Simulation summary

TASK gives an O vacancy complexed with NH near the o-HfO2(100)/a-SiO2 heterointerface (depth into orthorhombic HfO2 from interface 1: 0.3 Å) (remark: one site in one model; the passivant doesn't stay bonded at the defect; includes a wider rearrangement of the stack; its depth differs with its charge; the same calculation in HSE06 missed its lab check) a trap energy above the o-HfO2 valence band maximum, +4/+3 transition of 0.00 eV and a trap energy above the o-HfO2 valence band maximum, +3/0 transition of 0.96 eV.

TASK predicts that V_O near the orthorhombic HfO2(100)/amorphous Al2O3 interface (distance into orthorhombic HfO2 from interface 1: 5.9 Å, site with 3 Hf bonds) (remark: one site in one model; a metastable level in HSE06; the defect moves or rebonds away from this site; the same calculation in HSE06 missed its lab check) has a trap energy above the o-HfO2 valence band maximum, +2/+1 transition of 5.17 eV.